crystal, symmetry, case, functional, result
FeCuBaYO5, P4mm, under biaxial strain of -1.5% in the (001) plane, LDA, N(E) within ~0.2 eV of EF 0.225 states/eV per atom; maximum atom-resolved spin moment 3.550 Bohr magnetons
SnVS4, -, sheet, GGA-PBE, N(E) within ~0.2 eV of EF 0.423 states/eV per atom; spin polarization near EF 70.58 %; maximum atom-resolved spin moment 0.806 Bohr magnetons